DFT results

compound; space group; case; theory; K0 [GPa]; experimental value
trigonal SiSb4S7; P-3m1; -; r2SCAN+rVV10; 39; -
monoclinic La4IrO7 (lanthanum iridium oxide); C2/m; -; SevenNet-0 (machine-learned potential); 105; -
trigonal Al6Se5S; P3m1; -; r2SCAN+D3(BJ); 32; -
orthorhombic PdAu5Ag4 intermetallic; Cmmm; -; DFT (r2SCAN); 135; -
K3SF; Pm-3m; -; DFT-PBEsol; 27; -
rhombohedral indium monoantimonide; R3m; at the lattice parameters of BiSb; PET-MAD-S 1.6 (machine-learned potential); 18; unstrained InSb (zincblende, F-43m): bulk modulus = 47 GPa
HgZnSeTe; Pmm2; -; DFT (LDA); 56; -
monoclinic Zr2Ti2Ge3 (zirconium titanium germanide); C2/m; -; PET-OMat-S (machine-learned potential); 53; -
orthorhombic SrAuO2 (strontium gold oxide); Cmmm; -; DFT (r2SCAN); 101; -
tetragonal TaNbTi4Mo2 intermetallic; P-4m2; -; PET-OMat-S (machine-learned potential); 148; -
orthorhombic CdHg4S2Se3; Imm2; -; PET-OMAD-S (machine-learned potential); 53; -
orthorhombic FePd3Cu intermetallic; Cmcm; -; DFT-PBEsol; 194; -